First-principles data

Rh-doped stepped Mo(321) (one dopant atom on the Mo site 2.3 Å below the surface) by rev-vdW-DF2 (remark: this method missed its lab check on pure metals) => substitution energy of Rh for Mo relative to bulk Rh and bulk Mo 0.82 eV, segregation energy relative to the equivalent site 4.0 Å below the surface (negative if this site is favored) 0.35 eV